Simulation summary

We ran HSE06 on a •In≡P2O dangling bond with an added F, near the HfO$_2$/InP(001) interface with In termination (site in InP, distance to interface 2 = 1.0 Å, lower (001) face terminated by cations, next to HfO$_2$) (remark: one site in one model; the passivant also bonds to other atoms; its depth differs with its charge; this method missed its lab check) and found that its isotropic P$\bar{3}$1 hyperfine coupling of the atom with the most spin at charge state +1 is 791.7 MHz.